| formula | symmetry | functional | remark | result | lab value |
|---|---|---|---|---|---|
| Ba4Gd2Cd3S10 | Cmc21 | r2SCAN+rVV10 | - | maximum phonon frequency 340 cm-1; highest long-wavelength LO phonon frequency ω<sub>LO</sub> 329 cm-1; mean vibrational frequency 158 cm-1; Debye temperature from the mean lattice vibrational frequency 303 K; largest frequency gap in the phonon band structure 13 cm-1; phonon zero-point energy E<sub>ZP</sub> 29.4 meV/atom | - |
| La<sub>2</sub>MgMnO<sub>6</sub> | R-3 | r2SCAN+U | - | maximum phonon frequency 723 cm-1; mean vibrational frequency 343 cm-1; Debye temperature from the mean lattice vibrational frequency 658 K; largest frequency gap in the phonon band structure 35 cm-1; phonon zero-point energy E<sub>ZP</sub> 63.8 meV/atom; specific heat at constant volume at 298 K 0.428 J g⁻¹ K⁻¹ | - |
| Ti<sub>3</sub>VC<sub>4</sub> | Cmmm | r2SCAN meta-GGA | - | maximum phonon frequency 766 cm-1; mean vibrational frequency 443 cm-1; Debye temperature from the mean lattice vibrational frequency 850 K; largest frequency gap in the phonon band structure 32 cm-1; phonon zero-point energy E<sub>ZP</sub> 82.4 meV/atom; specific heat at constant volume at 298 K 0.563 J g⁻¹ K⁻¹ | - |
| MnInGaF<sub>6</sub> | P312 | r2SCAN+U | - | maximum phonon frequency 515 cm-1; mean vibrational frequency 241 cm-1; Debye temperature from the mean lattice vibrational frequency 462 K; largest frequency gap in the phonon band structure 20 cm-1; phonon zero-point energy E<sub>ZP</sub> 44.8 meV/atom; specific heat at constant volume at 298 K 0.551 J g⁻¹ K⁻¹ | - |
| KMgTiCl<sub>6</sub> | C2/c | r2SCAN+U+rVV10 | - | maximum phonon frequency 389 cm-1; mean vibrational frequency 175 cm-1; Debye temperature from the mean lattice vibrational frequency 335 K; largest frequency gap in the phonon band structure 9 cm-1; phonon zero-point energy E<sub>ZP</sub> 32.5 meV/atom; specific heat at constant volume at 298 K 0.644 J g⁻¹ K⁻¹ | - |
| AlVO<sub>4</sub> | Cmcm | r2SCAN meta-GGA | - | maximum phonon frequency 1060 cm-1; highest long-wavelength LO phonon frequency ω<sub>LO</sub> 1060 cm-1; mean vibrational frequency 461 cm-1; Debye temperature from the mean lattice vibrational frequency 885 K; largest frequency gap in the phonon band structure 47 cm-1; phonon zero-point energy E<sub>ZP</sub> 85.8 meV/atom | - |
| LiGeNbO<sub>5</sub> | Pnma | r2SCAN meta-GGA | - | maximum phonon frequency 980 cm-1; highest long-wavelength LO phonon frequency ω<sub>LO</sub> 980 cm-1; mean vibrational frequency 393 cm-1; Debye temperature from the mean lattice vibrational frequency 753 K; largest frequency gap in the phonon band structure 143 cm-1; phonon zero-point energy E<sub>ZP</sub> 73.0 meV/atom | - |
| AgAlSeS | Cc | r2SCAN meta-GGA | - | maximum phonon frequency 477 cm-1; highest long-wavelength LO phonon frequency ω<sub>LO</sub> 477 cm-1; mean vibrational frequency 200 cm-1; Debye temperature from the mean lattice vibrational frequency 383 K; largest frequency gap in the phonon band structure 55 cm-1; phonon zero-point energy E<sub>ZP</sub> 37.1 meV/atom | - |
| Ag<sub>2</sub>MgSiS<sub>4</sub> | I-4 | r2SCAN meta-GGA | - | maximum phonon frequency 534 cm-1; highest long-wavelength LO phonon frequency ω<sub>LO</sub> 534 cm-1; mean vibrational frequency 225 cm-1; Debye temperature from the mean lattice vibrational frequency 432 K; largest frequency gap in the phonon band structure 79 cm-1; phonon zero-point energy E<sub>ZP</sub> 41.9 meV/atom | - |
| PbC<sub>10</sub>N<sub>2</sub>H<sub>8</sub>Br<sub>2</sub> | C2/m | r2SCAN+rVV10 | - | maximum phonon frequency 3198 cm-1; highest long-wavelength LO phonon frequency ω<sub>LO</sub> 3198 cm-1 | - |
| CuZn3O(PO4)2 | C2/m | r2SCAN meta-GGA | - | maximum phonon frequency 1207 cm-1; highest long-wavelength LO phonon frequency ω<sub>LO</sub> 1205 cm-1 | - |
| PrSbO<sub>4</sub> | P2<sub>1</sub>/c | r2SCAN meta-GGA | - | maximum phonon frequency 773 cm-1; highest long-wavelength LO phonon frequency ω<sub>LO</sub> 773 cm-1; mean vibrational frequency 355 cm-1; Debye temperature from the mean lattice vibrational frequency 680 K; largest frequency gap in the phonon band structure 0 cm-1; phonon zero-point energy E<sub>ZP</sub> 66.0 meV/atom | - |
| ZnIn2VO6 | P1 | r2SCAN+U | - | maximum phonon frequency 773 cm-1; highest long-wavelength LO phonon frequency ω<sub>LO</sub> 773 cm-1; mean vibrational frequency 343 cm-1; Debye temperature from the mean lattice vibrational frequency 658 K; largest frequency gap in the phonon band structure 24 cm-1; phonon zero-point energy E<sub>ZP</sub> 63.8 meV/atom | - |
| alpha-Li<sub>3</sub>AlH<sub>6</sub> | - | r2SCAN meta-GGA | - | maximum phonon frequency 1665 cm-1; mean vibrational frequency 745 cm-1; Debye temperature from the mean lattice vibrational frequency 1429 K; largest frequency gap in the phonon band structure 214 cm-1; phonon zero-point energy E<sub>ZP</sub> 138.5 meV/atom; specific heat at constant volume at 298 K 2.21 J g⁻¹ K⁻¹ | - |
| Li<sub>4</sub>Al<sub>3</sub>Ge<sub>3</sub>O<sub>12</sub>Cl | P-43n | r2SCAN meta-GGA | - | maximum phonon frequency 912 cm-1; mean vibrational frequency 427 cm-1; Debye temperature from the mean lattice vibrational frequency 819 K; largest frequency gap in the phonon band structure 64 cm-1; phonon zero-point energy E<sub>ZP</sub> 79.4 meV/atom; specific heat at constant volume at 298 K 0.723 J g⁻¹ K⁻¹ | - |
| MgSnAsP | I2<sub>1</sub>2<sub>1</sub>2<sub>1</sub> | r2SCAN+rVV10 | - | maximum phonon frequency 373 cm-1; highest long-wavelength LO phonon frequency ω<sub>LO</sub> 373 cm-1; mean vibrational frequency 204 cm-1; Debye temperature from the mean lattice vibrational frequency 391 K; largest frequency gap in the phonon band structure 18 cm-1; phonon zero-point energy E<sub>ZP</sub> 37.9 meV/atom | - |
| MnPt<sub>3</sub>O<sub>8</sub> | R-3m | r2SCAN+rVV10 | - | maximum phonon frequency 648 cm-1; highest long-wavelength LO phonon frequency ω<sub>LO</sub> 633 cm-1; mean vibrational frequency 423 cm-1; Debye temperature from the mean lattice vibrational frequency 811 K; largest frequency gap in the phonon band structure 66 cm-1; phonon zero-point energy E<sub>ZP</sub> 78.6 meV/atom | - |
| Ba<sub>5</sub>Sb<sub>3</sub>F | I4/mcm | r2SCAN+rVV10 | - | maximum phonon frequency 260 cm-1; highest long-wavelength LO phonon frequency ω<sub>LO</sub> 258 cm-1; mean vibrational frequency 94 cm-1; Debye temperature from the mean lattice vibrational frequency 180 K; largest frequency gap in the phonon band structure 63 cm-1; phonon zero-point energy E<sub>ZP</sub> 17.5 meV/atom | - |
| La<sub>2</sub>Se<sub>3</sub> | Pnma | r2SCAN+rVV10 | - | maximum phonon frequency 216 cm-1; highest long-wavelength LO phonon frequency ω<sub>LO</sub> 216 cm-1; mean vibrational frequency 122 cm-1; Debye temperature from the mean lattice vibrational frequency 235 K; largest frequency gap in the phonon band structure 0 cm-1; phonon zero-point energy E<sub>ZP</sub> 22.8 meV/atom | La2Se3 (Th3P4-defect structure, I-43d): Debye temperature = 347 K |
| Bi2GeO5 | Cmc21 | r2SCAN meta-GGA | - | maximum phonon frequency 864 cm-1; highest long-wavelength LO phonon frequency ω<sub>LO</sub> 861 cm-1; mean vibrational frequency 314 cm-1; Debye temperature from the mean lattice vibrational frequency 603 K; largest frequency gap in the phonon band structure 139 cm-1; phonon zero-point energy E<sub>ZP</sub> 58.4 meV/atom | - |
| ZrV3O9 | Cc | r2SCAN+U | - | maximum phonon frequency 1020 cm-1; mean vibrational frequency 384 cm-1; Debye temperature from the mean lattice vibrational frequency 736 K; largest frequency gap in the phonon band structure 167 cm-1; phonon zero-point energy E<sub>ZP</sub> 71.4 meV/atom; specific heat at constant volume at 298 K 0.617 J g⁻¹ K⁻¹ | - |
| BiTeCl | P6<sub>3</sub>mc | r2SCAN+rVV10 | - | maximum phonon frequency 196 cm-1; mean vibrational frequency 102 cm-1; Debye temperature from the mean lattice vibrational frequency 196 K; largest frequency gap in the phonon band structure 9 cm-1; phonon zero-point energy E<sub>ZP</sub> 19.0 meV/atom; specific heat at constant volume at 298 K 0.196 J g⁻¹ K⁻¹ | - |
| phenakite-type Li<sub>2</sub>BeF<sub>4</sub> | - | r2SCAN meta-GGA | - | maximum phonon frequency 920 cm-1; highest long-wavelength LO phonon frequency ω<sub>LO</sub> 920 cm-1; mean vibrational frequency 401 cm-1; Debye temperature from the mean lattice vibrational frequency 768 K; largest frequency gap in the phonon band structure 134 cm-1; phonon zero-point energy E<sub>ZP</sub> 74.5 meV/atom | - |
| LaCoC<sub>2</sub> | Cc | r2SCAN meta-GGA | may be too low, without LO-TO splitting | maximum phonon frequency 1346 cm-1 | - |
| α′-AlH<sub>3</sub> | - | r2SCAN meta-GGA | - | maximum phonon frequency 2071 cm-1; mean vibrational frequency 928 cm-1; Debye temperature from the mean lattice vibrational frequency 1780 K; largest frequency gap in the phonon band structure 446 cm-1; phonon zero-point energy E<sub>ZP</sub> 172.6 meV/atom; specific heat at constant volume at 298 K 1.29 J g⁻¹ K⁻¹ | - |
| CdZn7Se8 | F-43m | r2SCAN meta-GGA | - | maximum phonon frequency 243 cm-1; highest long-wavelength LO phonon frequency ω<sub>LO</sub> 243 cm-1; mean vibrational frequency 149 cm-1; Debye temperature from the mean lattice vibrational frequency 286 K; largest frequency gap in the phonon band structure 0 cm-1; phonon zero-point energy E<sub>ZP</sub> 27.7 meV/atom | - |